crystal; space group; functional; lowest Γ-point optical phonon frequency (PBEsol, negative if imaginary) [cm-1]; PBEsol maximum zone-center phonon frequency without the nonanalytic term [cm-1]; PBEsol frequency of the softest cell-doubling mode (negative values denote imaginary modes) [cm-1]; largest imaginary phonon frequency from PBEsol (shown as negative, 0 if none) [cm-1]; maximum lattice vibrational frequency at the PBEsol level [cm-1]
rhombohedral Ca₃Pm₃TlSnN₂; R3̄m; PBEsol, harmonic; -30; 422; 18; -30; 431